Computed values

Calculations on the (110) surface of zinc-blende ZnSe (F-43m) (11.9 Å film) with PBE yield a calculated smallest direct gap of 1.790 eV. In the lab, bulk ZnSe (F-43m) shows a band gap of 2.7 eV (bulk).